DFT results

MgPdZn₂ (space group I4/mmm) was studied in HSE06, where its mean density of states in a window of roughly ±0.2 eV centred on E_F equals 0.184 states/eV per atom, its mean Fermi velocity ⟨v_F⟩ equals 11.81 10⁵ m/s, its isotropic shear modulus μ (Hill approximation) equals 38.78 GPa, its Young's modulus (Voigt–Reuss–Hill average) equals 102.4 GPa, its second-order elastic constant C11 equals 119.0 GPa and its second-order elastic constant C12 equals 105.9 GPa. Within PBEsol+SOC, LiRh₂Mg (space group Fm3̄m) is found to have a mean density of states in a window of roughly ±0.2 eV centred on E_F of 1.082 states/eV per atom and a mean Fermi velocity ⟨v_F⟩ of 3.648 10⁵ m/s. HfPtNiZn (space group F4̄3m) ((111) biaxial strain, ε = +1%) was studied in HSE06, where its mean density of states in a window of roughly ±0.2 eV centred on E_F equals 0.452 states/eV per atom, its mean Fermi velocity ⟨v_F⟩ equals 6.487 10⁵ m/s, its strain energy equals 2.765 meV per atom and its average in-plane normal stress (+ tensile, − compressive) equals 2.740 GPa. Ir₅Ni (space group P4/mmm) was studied in r2SCAN+SOC, where its mean density of states in a window of roughly ±0.2 eV centred on E_F equals 0.943 states/eV per atom. TiW₂CN₂ (space group P3m1) was studied in r2SCAN+rVV10 (remark: doubtful: the cells may be in different spin or electronic states, so their differences needn't come from the stated change), where its mean density of states in a window of roughly ±0.2 eV centred on E_F equals 0.357 states/eV per atom. Within vdW-DF2, PtAgCu₂ (space group P4mm) (using the NiAgCu₂ cell parameters) (remark: doubtful: it relaxed to a cell whose proportions differ from the given one's by over 8%) is found to have a mean density of states in a window of roughly ±0.2 eV centred on E_F of 0.304 states/eV per atom and a mean Fermi velocity ⟨v_F⟩ of 8.297 10⁵ m/s. Within optB88-vdW, Hf₂PtSe₆ (space group P3̄m1) (using the Hf₂PtS₆ cell parameters) is found to have a mean density of states in a window of roughly ±0.2 eV centred on E_F of 0.139 states/eV per atom. Within r2SCAN, Sc₃SiC (space group Pm3̄m) is found to have a mean density of states in a window of roughly ±0.2 eV centred on E_F of 0.445 states/eV per atom, an isotropic shear modulus μ (Hill approximation) of 94.35 GPa, a Young's modulus (Voigt–Reuss–Hill average) of 221.9 GPa, a second-order elastic constant C11 of 267.8 GPa, a second-order elastic constant C12 of 37.19 GPa and a second-order elastic constant C44 of 82.48 GPa. fluorite-type CoSi₂ (space group Fm3̄m) ((001) biaxial strain, ε = +1%) was studied in WC, where its mean density of states in a window of roughly ±0.2 eV centred on E_F equals 0.348 states/eV per atom and its mean Fermi velocity ⟨v_F⟩ equals 7.384 10⁵ m/s. Within PBEsol, LaSc₂NC₂ (space group P3̄m1) (using the LaSc₂NO₂ cell parameters) is found to have a mean density of states in a window of roughly ±0.2 eV centred on E_F of 0.882 states/eV per atom. MgY3C (space group Pm-3m) was studied in r2SCAN, where its mean density of states in a window of roughly ±0.2 eV centred on E_F equals 1.235 states/eV per atom. Mg₃PtAu₂ (space group P4/mmm) was studied in r2SCAN, where its mean density of states in a window of roughly ±0.2 eV centred on E_F equals 0.280 states/eV per atom, its unscreened plasma energy averaged over polarisation directions equals 7.681 eV, its Drude plasma frequency for light polarized in the basal plane equals 7.960 eV, its free-carrier plasma energy in the c direction equals 7.089 eV, its ρ_0λ averaged over transport directions equals 9.867 10⁻¹⁶ Ω m² and its ρλ figure of merit for basal-plane transport equals 8.988 10⁻¹⁶ Ω m².